Computed values

α-cristobalite SiO2(101) with 4.9 single silanols per nm², band of the bend of OH bonded to Si (mixed with the Si-O stretch of OH bonded to Si; the lower in wavenumber of 2 such; one mode per cell) at the reacting site before the step O-SiMe3* + AlMe2(OiPr) → O-AlMe(OiPr)* + SiMe4 (earlier: SiMe3(NMe2) binds at O-H and loses NMe2 as HNMe2), 1.6 nm² cell | rev-vdW-DF2 (remark: not checked against measurements) | IR intensity per cell from the dynamic dipole normal to the surface 2.3 km/mol